1. RbGeBr2I in P4/mmm, P = 8 GPa: GGA-PBE volume strain εV -20.57 %